Computed values

## baddeleyite-type HfO2, (Si(Hf) + N(i)) complex, charge 0, spin 1/2, about C1 symmetry, nucleus: Hf with 7 O at 2.03 to 2.36 Å and 1 N at 2.77 Å, 2.77 Å from the atom with the most spin
HSE06 results
remark: this charge is never the stable one; the isotropic part lacks core polarization
¹⁷⁷Hf principal hyperfine coupling constant (smallest in magnitude): 19.2 MHz
hafnium-177 hyperfine interaction tensor eigenvalue with the middle absolute value: 20.0 MHz
¹⁷⁷Hf principal hyperfine coupling constant (largest in magnitude): 27.5 MHz